Formula & Symmetry & Case & Method & Result \\
\hline
BaSb2 & P21/m, #11 & - & HSE & D(E) averaged from about 0.4 eV below to about 0.4 eV above EF 0.110 states/eV per atom \\
Hf3Zr3GeBi2 & P-6, #174 & periodic 1/1 multilayer & r²SCAN & volume per atom 22.5 Å³ per atom \\